When a neutral vacancy on the K sublattice (site 2 of 2) in orthorhombic AsCu₂K₄Sb [#38] (32-atom cell) is calculated with r2SCAN+D3(BJ)-ATM (remark: doubtful: the moment doesn't fit the electron count, so bands are partly filled on this k-mesh), the total magnetic moment per cell is 0.506 μB and the highest spin moment of any atom is 0.034 μB.
When Cu replacing S in monoclinic sulfuric anhydride [#14] (1 in 8) is calculated with rVV10 (remark: doubtful: the cell isn't fully relaxed), the total magnetic moment per cell is 3 μB and the highest spin moment of any atom is 0.986 μB.
We ran r²SCAN on Cr replacing vanadium (site 3 of 3) in triclinic O₈SnV₃ [#1] (1 in 9) and found that its total magnetic moment per cell is 10 μB and its highest spin moment of any atom is 2.456 μB.
We ran r2SCAN+D3(BJ)-ATM on a neutral vacancy on the P sublattice (site 1 of 2) in triclinic NaP₂S₆Y [#2] (40-atom cell) and found that its total magnetic moment per cell is 1 μB and its highest spin moment of any atom is 0.220 μB.
We ran r2SCAN+D3(BJ)-ATM on S replacing Cl in orthorhombic Cl₂F₂PdRb₂ [#65] (1 in 8) and found that its total magnetic moment per cell is 1 μB and its highest spin moment of any atom is 0.459 μB.
We ran HSE on a neutral In vacancy in InGaP2 [R-3m] (32-atom cell) (remark: doubtful) and found that its total magnetic moment per cell is 0.500 μB and its highest spin moment of any atom is 0.067 μB.
When triclinic AlMnPS₆Y₃ [#1] (close pair) is calculated with optB88-vdW (remark: not the ground state; doubtful: the moment doesn't fit the electron count, so bands are partly filled on this k-mesh), the total magnetic moment per cell is 7.505 μB and the highest spin moment of any atom is 3.565 μB.
We ran GGA-PBEsol on Ta replacing Y (16-fold site) in monoclinic Ni₃Y [#12] (1 in 9) (remark: doubtful: two programs disagree under PBEsol) and found that its total magnetic moment per cell is 0.004 μB.
We ran HSE on Ag replacing Cd (site 1 of 3) in monoclinic Cd₃S₄TeZn₂ [#5] (1 in 9) (remark: doubtful: a missing or small moment may come from starting with too little spin, or none) and found that its total magnetic moment per cell is 0.000 μB and its highest spin moment of any atom is 0.000 μB.
When S replacing Cl in rhombohedral ClCuO₂Sr₂ [#166] (1 in 4) is calculated with DD-r2SCANH, the total magnetic moment per cell is 1 μB.
We ran GGA-PBEsol on F replacing O (next to 1 Ta) in monoclinic O₆Ta₂V [#12] (1 in 24) and found that its total magnetic moment per cell is 13 μB and its highest spin moment of any atom is 2.209 μB.
We ran GGA-PBEsol on a neutral Sc vacancy (13-fold site) in Sc6NiGa2 [P-62m] (27-atom cell) (remark: doubtful) and found that its total magnetic moment per cell is 1.414 μB.
When a neutral interstitial H atom in trigonal CdCl₆InRb [#149] (27-atom cell) is calculated with AM05, the total magnetic moment per cell is 1 μB and the highest spin moment of any atom is 0.441 μB.
We ran r²SCAN on Pt replacing Ir in cubic FeIr₃ [#221] (8.33% Pt) (remark: doubtful) and found that its total magnetic moment per cell is 15.46 μB and its highest spin moment of any atom is 3.318 μB.
When Pb replacing Ga in tetragonal AlAs₄GaIn₂ [#121] (1 in 5) is calculated with GGA-PBEsol (remark: doubtful), the total magnetic moment per cell is 0.245 μB and the highest spin moment of any atom is 0.024 μB.
We ran r2SCANh on S replacing O in trigonal O₆OsRuSr [#149] (16.7% S) and found that its total magnetic moment per cell is 0.000 μB.